Simulation summary

[DFT-PBEsol] Cs2TiClBr5(1 0 0) surface in I4mm, t_film = 11.2 Å: specific surface energy = 0.1 J/m^2